Computed values

| formula | space group | method | Reuss bulk modulus KR at room temperature (r2SCAN) [GPa] |
|---|---|---|---|
| BaTb2O4 | Pnma | r2SCAN, Reuss's bound at 300 K | 118.6 |
| Ho2CrO6 | I41/acd | r2SCAN, Reuss's bound at 300 K | 112.8 |
| BaCu2SeS | I4mm | r2SCAN, Reuss's bound at 300 K | 60.1 |
| Sr2TiNbO6 | I4/m | r2SCAN, Reuss's bound at 300 K | 172 |
| TmNiSn | Pnma | r2SCAN, Reuss's bound at 300 K | 97.2 |
| LaNi2P2 | I4/mmm | r2SCAN, Reuss's bound at 300 K | 102.3 |
| CsKMg2F6 | Pm-3m | r2SCAN, Reuss's bound at 300 K | 68 |